According to DFT-r2SCAN, Mg2NbN3 (Cc, #9) has a volume of 11 Å³/atom. At the r2SCAN+rVV10 level, La2TiWS6 (P-1, #2) shows a ρ_calc of 5.58 g/cm^3, a formation energy with respect to competing phases of 67 meV/atom, a cohesive energy of the solid of 5.85 eV/atom and a total density of states (TDOS) at EF of 0.29 per eV per atom. At the r2SCAN+rVV10 level, Sc(AsF6)F2 (P42/m) shows a magnetic moment of 0.0 μB/atom. According to DFT-r2SCAN, Th11Os8Ta2B2O20 (P4/mmm, #123) has a formation energy from the elements of -3.0 eV/atom. According to DFT-r2SCAN, Ga5Ge3 (C2/m, #12) (nonmagnetic calculation) has a ρ_calc of 5.56 g/cm^3, a cohesive energy of the solid of 3.19 eV/atom and a total density of states (TDOS) at EF of 0.199 per eV per atom. According to G0W0@r2SCAN, stibiocolumbite (NbSbO4) has a computed smallest vertical QP gap minus fundamental QP gap (G₀W₀ without e–h interaction) of 0.20 eV. According to DFT-r2SCAN, TiVRuAl (F-43m, #216) has a shear modulus of 81 GPa and a Young modulus of 211 GPa. According to r2SCAN+rVV10, InGa3Sb4 (P-421m) has a ρ_calc of 5.64 g/cm^3, a formation energy with respect to competing phases of 5 meV/atom and a cohesive energy of the solid of 3.07 eV/atom. At the DFT-HSE06 level, LiMnP (P4/nmm, #129) shows a formation energy from the elements of -0.8 eV/atom. According to DFT-r2SCAN, Rh3Sn (Pm-3m) has a bulk modulus B0 of 223 GPa. According to DFT-r2SCAN, Li3NbO3 (Pm) has a magnetic moment of 0.0 μB/atom. According to r2SCAN+U, Y3NiO6 (P21/c) has a volume of 12 Å³/atom. At the r2SCAN+U level, SrMnO(BO3) (Pnma, #62) shows a shear modulus of 52 GPa and a Young modulus of 134 GPa. At the DFT-r2SCAN level, BaAgZnO3 (Cmc21, #36) shows a formation energy from the elements of -1.6 eV/atom. At the DFT-r2SCAN level, GaRuO3 (P2/c, #13) shows a formation energy from the elements of -1.5 eV/atom. At the DFT-r2SCAN level, SrSc2SiO6 (C2/c, #15) shows a volume of 13 Å³/atom. According to DFT-r2SCAN, MAX-phase Zr2GaC has a volume of 17 Å³/atom. According to r2SCAN+rVV10, MoAu5P4 (P-1, #2) has a volume of 17 Å³/atom. According to DFT-r2SCAN, Ti3Mn2C (R32, #155) has a bulk modulus B0 of 127 GPa. At the DFT-r2SCAN level, HfMo3O6 (P-1) shows a formation energy from the elements of -2.4 eV/atom. According to DFT-r2SCAN, Ca5Zr3Ge6SiTeO28 (Pm) has a magnetic moment of 0.0 μB/atom. According to DFT-r2SCAN, the (011) surface of Co2Be (Pnma) has a surface energy of 2.4 J/m2. At the r2SCAN+U level, Hf2TiO5 (P-1) shows a largest atom-resolved magnetic moment of 1.26 Bohr magnetons, a magnetization of 0.00 T and an energy advantage of parallel spin alignment over the best alternative arrangement of -21 meV per magnetic atom. According to r2SCAN+rVV10, LaWO5 (P-1, #2) has a computed lowest direct bandgap of 3.34 eV. According to DFT-r2SCAN, Mn9Fe (C2/m, #12) has a shear modulus of 50 GPa and a Young modulus of 124 GPa. According to r2SCAN+U+rVV10, VN2O7 (P-1, #2) has a ρ_calc of 2.15 g/cm^3 and a formation energy with respect to competing phases of 33 meV/atom. According to r2SCAN+rVV10, ZrSb (Fm-3m) has a bulk modulus B0 of 100 GPa. At the DFT-r2SCAN level, the (100) surface plane of SrFe5P3 (Cmcm, #63) shows a surface energy of 1.4 J/m2. According to DFT-r2SCAN, CrTiTaS2 (I4mm, #107) has a volume of 16 Å³/atom. According to r2SCAN+U+rVV10, Ca3Co2O5Br2 (Imm2, #44) has a volume of 15 Å³/atom. According to r2SCAN+rVV10, HgGeMoBr6 (P-1, #2) has a largest atom-resolved magnetic moment of 1.89 Bohr magnetons, a magnetization of 0.00 T and an energy advantage of parallel spin alignment over the best alternative arrangement of -124 meV per magnetic atom. According to DFT-r2SCAN, the (121) surface plane of ThMnAl (Imma, #74) has a surface energy of 1.5 J/m2.